First-principles data

orthorhombic InAl2P2Sb (No. 44) was studied in PET-OMAD-S (machine-learned potential), where its bulk modulus K equals 65 GPa. cubic CaGa3 (No. 221) was studied in DFT-LDA, where its bulk modulus K equals 56 GPa. Within DFT (PBEsol), monoclinic ordered Cs1.5Rb0.5AuBi (No. 6) is found to have a bulk modulus K of 13 GPa. Within MACE-MPA-0 (machine-learned potential), hexagonal Cs3BS3 (No. 176) is found to have a bulk modulus K of 5 GPa. Within hybrid DFT (HSE06), tetragonal Ru6ZnSi (No. 123) is found to have a bulk modulus K of 293 GPa. Within DFT (PBEsol), tetragonal TlGe2Sb (No. 122) is found to have a bulk modulus K of 44 GPa. Within SevenNet-l3i5 (machine-learned potential), Hf3ScP4 (P3m1) is found to have a bulk modulus K of 133 GPa. cubic Dy4Ni4BiSb3 (No. 215) was studied in PET-OMat-S (machine-learned potential), where its bulk modulus K equals 90 GPa. Within MACE-MPA-0 (machine-learned potential), tetragonal CaCd2GeSi (No. 107) is found to have a bulk modulus K of 50 GPa. trigonal Ti4CAs2N (No. 164) was studied in PET-OMAD-S (machine-learned potential), where its bulk modulus K equals 175 GPa. Al2In2P2AsSb (P1) was studied in DFT (PBEsol), where its bulk modulus K equals 65 GPa. orthorhombic Cs2TlCl3 (No. 71) was studied in DFT-LDA, where its bulk modulus K equals 22 GPa. rhombohedral LuOH (No. 166) was studied in AM05, where its bulk modulus K equals 123 GPa. trigonal Mg3Pd4Al2 (No. 164) was studied in DFT (PBEsol), where its bulk modulus K equals 114 GPa. Within DFT (PBEsol), orthorhombic PbGeSi2O8 (No. 71) is found to have a bulk modulus K of 225 GPa. Within DFT (PBEsol), InGa2Al2N5 (Cm) is found to have a bulk modulus K of 180 GPa.